DFT results

Q: What does rev-vdW-DF2 give for surface decomposition of CH3CH2CH2C* to CH3CH2CHC* + H* on the Al termination of θ-CuAl2(001) (remark: this method missed its lab check; the surface itself rearranges)?
A: The activation barrier from the adsorbed reactant is 1.15 eV.

Task: estimate the r2SCAN+rVV10//rev-vdW-DF2 result for hafnium trichloride (P63/mcm, #193) (remark: not checked against measurements; has imaginary modes; open d shells are described poorly without a U).
Answer: harmonic enthalpy of formation at 298 K (from solid Hf and Cl2 gas at 1 bar) -2.001 eV/atom

Q: What does RPBE + transition-state theory with a kT/h prefactor give for regular homopolar Si-Si bond near the SiO2/Si(001) interface (0.2 Å into the amorphous SiO2 from interface 2, total charge 0, reaction: Si-Si + H2 → Si-H + H-Si) (remark: one path at one site in one model; a route with other bond changes is lower; not checked against measurements)?
A: The log10 of the zero-point-corrected forward rate per second (at 125 °C) is -16.1, the log10 of the zero-point-corrected forward rate per second (at 400 °C) is -4.0, the log10 of the zero-point-corrected reverse rate per second (at 125 °C) is -10.1 and the log10 of the zero-point-corrected reverse rate per second (at 400 °C) is -0.5.

Task: estimate the DFT (r2SCAN) result for an O atom (bonded to 1 In and 2 Ga; 2.99 Å from the defect) at interstitial H (charge -1; as H on metal; nearest metals Ga at 1.6 Å, Ga at 2.9 Å, Ga at 3.1 Å, In at 3.2 Å and In at 3.2 Å) in a-In–Ga–Zn–O with cation ratio In:Ga:Zn = 1:4:1 (remark: not checked against measurements; a learned potential made the glass; usually not the lowest form at this charge; includes a lasting rearrangement of the glass; without the cell's charged background, about 0.2 eV higher per unit of positive charge; with the core hole its sign may differ).
Answer: initial-state O 1s binding-energy shift (relative to its element's mean in the defect-free film) 0.31 eV and initial-state O 1s binding-energy shift (relative to the same atom without the defect) -0.15 eV

Q: What does DFT (r2SCAN) give for S on C's site at the C core of the basal 30° Shockley partial in SiC (P63mc) (4H polytype, Burgers vector 1/3⟨1-100⟩, line along ⟨11-20⟩, glide plane (0001), core structure: glide set, with its core atoms paired along the line, one defect per 12.3 Å of line) (remark: this method missed its lab check in Si)?
A: The binding energy to the dislocation (positive if they attract, Fermi level 0.44 eV above the valence band) is 1.02 eV and the binding energy to the dislocation (positive if they attract, Fermi level 1.85 eV above the valence band) is 3.34 eV.

Task: estimate the ωB97M-V//ωB97X-D3(BJ) result for the gas-phase reaction TaH2F3⁻ → TaHF3 + H⁻ (remark: not checked against measurements).
Answer: dissociation energy at 0 K 3.39 eV

Task: estimate the ωB97M-V//ωB97X-D3(BJ) result for the CH2⁻ + SH dissociation channel of gas-phase CH2SH⁻ (parent molecule: sulfanylmethyl radical) (remark: not checked against measurements).
Answer: dissociation energy at 0 K 3.76 eV

Q: What does LAK on r2SCAN geometries give for a Zn atom (bonded to 4 O at 1.95 to 2.13 Å) in a-In–Ga–Zn–O with cation ratio In:Ga:Zn = 1:3:6 (undefected host, quenched structure no. 4) (remark: such values missed their lab check; a learned potential made the glass)?
A: The quadrupole coupling C_Q of ⁶⁷Zn is -22.8 MHz.

Task: estimate the optB88-vdW//rev-vdW-DF2 result for the surface reaction CH3CCHCCH2* → CH2CCHCCH2* + H* on the Si-terminated PtSi(011) surface (axes b < a < c) (remark: the same calculation in rev-vdW-DF2 missed its lab check).
Answer: activation barrier from the adsorbed reactant 1.67 eV

Q: What does optB88-vdW//rev-vdW-DF2 give for tmeda adsorbed on Ni/Si-terminated NiSi(111) (tmeda: tetramethylethylenediamine) (remark: the same calculation in rev-vdW-DF2 missed its lab check)?
A: The adsorption energy (negative if bound) is -1.78 eV and the formation energy (against CH4(g), NH3(g) and H2(g)) is 3.93 eV.

Q: What does r2SCAN+rVV10 give for bis(tert-butylimido)bis(dimethylamido)molybdenum adsorbed on a full inhibitor layer of acetylacetone (enol) (bound by Hacac → C5H7O2* + ½ H2; 3.3 per nm²), less one molecule per cell, on clean molybdenum (110) surface (in-plane cell area 1.54 nm²) (remark: not checked against measurements)?
A: The molecular adsorption energy (negative if bound) is -0.96 eV.

Q: What does r2SCAN with HSE06 band edges give for As_Zr in HZO (Cmmm, #65) (remark: this method missed its lab check)?
A: The highest stable charge is 1 e and the lowest stable charge is -1 e.

Q: What does r2SCAN+rVV10 give for AlMeCl2 adsorbed on bare cubic TaN(100), distorted (undissociated, 0.65 molecules/nm²) (remark: the thin slab distorts; the surface is metastable, as it has a lower form)?
A: The deformation energy of the surface is 0.45 eV, the deformation energy of the adsorbate is 0.88 eV, the interaction energy of the deformed adsorbate and surface is -4.53 eV and the nonlocal dispersion term of the adsorption energy is -0.46 eV.

Q: What does r2SCAN+rVV10 give for AsH3/rutile SnO2(110), hydroxylated (terminal OH: 4.7 nm⁻², bridging OH: 4.7 nm⁻²) (undissociated, 0.78 molecules/nm²)?
A: The shortest nonbonded distance from adsorbate As to surface H is 2.75 Å and the largest change in As-H bond length on adsorption is -0.004 Å.

Task: estimate the PBEsol on r2SCAN geometries result for Mn on Sc's site at the superlattice intrinsic stacking fault on (111) in Al3Sc (Pm-3m) (with a shift of 1/3[-1-12]) (remark: not checked against measurements; the reference site may not be converged).
Answer: segregation energy (on the site nearest the fault plane, negative if bound) -0.179 eV

Q: What does DFT (r2SCAN) give for an O atom (bonded to 3 In and 1 Zn; 2.80 Å from the defect) at interstitial H (charge +1; as a hydroxyl; nearest metals Ga at 2.4 Å, In at 2.4 Å, Zn at 2.5 Å, Ga at 2.6 Å and Ga at 2.9 Å) in amorphous In-Ga-Zn oxide (In:Ga:Zn = 2:3:1) (remark: not checked against measurements; a learned potential made the glass; without the cell's charged background, about 0.2 eV higher per unit of positive charge; with the core hole its sign may differ)?
A: The initial-state O 1s binding-energy shift (relative to its element's mean in the defect-free film) is -0.24 eV and the initial-state O 1s binding-energy shift (relative to the same atom without the defect) is 0.37 eV.

Task: estimate the r2SCAN+rVV10 result for a single Cu adatom on bare β-Si3N4(0001) (remark: the surface is metastable, as it has a lower form).
Answer: distance to the nearest N atom (at its lowest site) 1.97 Å, height above the clean surface's outermost atom (at its lowest site) 0.04 Å, Bader charge (at its lowest site) 0.60 e and magnitude of its Hirshfeld spin moment (at its lowest site) 0.03 μB

Task: estimate the r2SCAN+rVV10 result for polar orthorhombic (Pca21) HfO2 with Ba on 3.12% of the cation sites and compensating vacancies on 1.56% of the O sites ((001) film at -3% biaxial strain, one quasi-random Hf31BaO63 cell, single domain, axis 1 the long one and 3 along the polarization as counted from fluorite) (remark: not checked against measurements).
Answer: elastic constant C11 478 GPa, elastic constant C22 382 GPa, elastic constant C33 420 GPa, elastic constant C23 153 GPa, elastic constant C13 149 GPa and elastic constant C12 212 GPa

Task: estimate the PBEsol + Landauer transport result for Si-site Cl in the (112)[1-10] symmetric tilt GB of MoSi2 (C11b) (with 4.89 solute atoms per square nanometre) (remark: the same calculation in r2SCAN missed its lab check on pure metals' clean boundaries; may not be converged; sensitive to the cell, as the crystal has few channels).
Answer: specific resistance added to the clean boundary's 4.6 fΩ m², specific resistance 18.3 fΩ m², mean electron reflection probability 72.6 % and Landauer conductance per area 0.03961 ×10¹⁵ S/m²

Q: What does transition-state theory on ωB97M-V//PBE0-D3(BJ) give for the gas-phase reaction Ca(iPr-amd)2 + H2O → Ca(OH)(iPr-amd) + HiPr-amd (iPr-amd: N,N'-diisopropylacetamidinato) (remark: not checked against measurements; the saddle lies below the separated products; the reactants first form a complex; the barrier from the reactants' complex may be much higher)?
A: The log10 of the rate per molecule in s⁻¹ under 100 Pa of the co-reactant (200 °C) is 5.2, the log10 of the rate per molecule in s⁻¹ under 100 Pa of the co-reactant (300 °C) is 6.0 and the log10 of the rate per molecule in s⁻¹ under 100 Pa of the co-reactant (400 °C) is 6.4.

Q: What does PBEsol + Boltzmann transport with a constant relaxation time give for Ca2MgPt2 (Immm) (r2SCAN structure, axes a < b < c) (remark: the same calculation in r2SCAN missed its lab check on Hall coefficients for a constant mean free path; a component's sign depends on the scattering that is assumed)?
A: The ordinary weak-field Hall coefficient at 295 K (negative if electron-like) (field along a) is 0.011 ×10⁻¹⁰ m³/C, the ordinary weak-field Hall coefficient at 295 K (negative if electron-like) (field along b) is -1.16 ×10⁻¹⁰ m³/C, the ordinary weak-field Hall coefficient at 295 K (negative if electron-like) (field along c) is 0.298 ×10⁻¹⁰ m³/C and the ordinary weak-field Hall coefficient at 295 K (negative if electron-like) (averaged over directions) is -0.283 ×10⁻¹⁰ m³/C.

Q: What does ωB97M-V//ωB97X-D3(BJ) give for the gas-phase reaction SiF2ClI⁻ → SiF2Cl + I⁻ (remark: not checked against measurements)?
A: The dissociation energy at 0 K is 1.34 eV.

Q: What does transition-state theory on r2SCAN+rVV10 give for Cu adatom on Cu(100), ε_biax = +3% (remark: not checked against measurements; the prefactor is assumed, and may be tenfold off)?
A: The rate per path of exchange with a surface atom (25 °C) is 120 s⁻¹, the rate per path of exchange with a surface atom (100 °C) is 15000 s⁻¹, the rate per path of exchange with a surface atom (250 °C) is 4e+06 s⁻¹ and the rate per path of exchange with a surface atom (400 °C) is 8.6e+07 s⁻¹.

Q: What does RPBE + transition-state theory with a kT/h prefactor give for intact Ga–O bond near the amorphous Al2O3/amorphous In3GaZn2O8 interface (0.4 Å into the amorphous Al2O3 from interface 1, total charge 0, reaction: Ga-O + H2O → Ga-OH + H-O) (remark: one path at one site in one model; may include a change elsewhere in the stack; not checked against measurements)?
A: The log10 of the zero-point-corrected forward rate per second (at 125 °C) is 1.3 and the log10 of the zero-point-corrected forward rate per second (at 400 °C) is 6.3.

Q: What does binary-encounter-Bethe (BEB) theory on Hartree-Fock orbitals with an ωB97M-V threshold give for gaseous SiH3(NiPr2) (name: (diisopropylamino)silane (DIPAS)) (remark: not checked against measurements)?
A: The total electron-impact ionization cross section at 10 eV is 0.353 Å², the total electron-impact ionization cross section at 12 eV is 0.703 Å², the total electron-impact ionization cross section at 15 eV is 2.34 Å², the total electron-impact ionization cross section at 20 eV is 7.15 Å², the total electron-impact ionization cross section at 30 eV is 14.5 Å² and the total electron-impact ionization cross section at 50 eV is 20.6 Å².

Q: What does ωB97M-V/SMD//B3LYP-D4 give for the aqueous cleavage of the Si-O bond of Si(OH)3-OSiH3 (a cluster model of SiO2) by NH3 (3 further explicit waters, etchant at 1 mol/L, associative path) (remark: this method missed its lab check; the change with temperature is unreliable)?
A: The Gibbs energy barrier at 80 °C (largest rise from the reactants or any minimum reached first) is 127.2 kJ/mol and the log10 of the Eyring rate per bond in s⁻¹ (80 °C, 1 mol/L of etchant) is -6.0.

Q: What does TASK on r2SCAN geometries give for the I3 (T2) stacking fault on (0001) in CdS (P63mc) (repeated every 54 Å) (remark: not checked against measurements)?
A: The calculated band gap narrowing is 0.030 eV, the valence band edge relative to the perfect crystal's is 0.010 eV and the conduction band edge relative to the perfect crystal's is -0.021 eV.

Q: What does RPBE ΔSCF on r2SCAN+rVV10 geometries give for a C atom (bonded to N and 2 C) of intact adsorbed aniline on bare Ru(0001) (coverage 0.99 per nm²) (remark: its lab check passed, but had no case like this)?
A: The core-level C 1s binding energy (from the Fermi level, calibrated to one measured line) is 285.83 eV.

Q: What does r2SCAN+rVV10 give for a free-standing (101) film of 6 cation layers cut from tetragonal (P42/nmc) ZrO2 (indexed on a 3.6 × 3.6 × 5.2 Å cell, bare, doped with 1 Ge for Zr per 45 Å² cell, dopants in the middle layers) (remark: not checked against measurements)?
A: The mean effective coordination number of Ge is 4.0, the mean bond length of Ge is 1.806 Å, the mean Bader charge of Ge is 2.46 e and the mean change in the bond vectors far from the dopants is 0.09 Å.

Task: estimate the scalar-relativistic r2SCAN result for a pair of neutral Ga and Ta atoms in vacuum (lowest electronic state found, interaction energy divided by the bare nuclear Coulomb repulsion) (remark: not checked against measurements; lacks spin-orbit coupling, which matters here).
Answer: screening function (1.6 Å apart) 0.000535, screening function (1.8 Å apart) 0.000204, screening function (2 Å apart) 1.89e-05, screening function (2.2 Å apart) -9.16e-05 and screening function (2.4 Å apart) -0.000145

Task: estimate the optB88-vdW//rev-vdW-DF2 result for Mo(PF3)2* → Mo(PF3)* + PF3* on Si-terminated Mo3Si(110) (remark: this method puts whole depositions too far uphill).
Answer: reaction energy (each species adsorbed separately) 0.07 eV

Task: estimate the DFT (PBEsol) result for Ge:ZrO2, tetragonal P42/nmc, 3.12% cation-site substitution with 3.12% O-site vacancies that are not charge-compensated (cell and ions relaxed to zero stress, single Zr31GeO62 SQS cell) (remark: the same calculation in r2SCAN+rVV10 missed its lab check).
Answer: energy relative to the polar Pca21 phase 4.7 meV per formula unit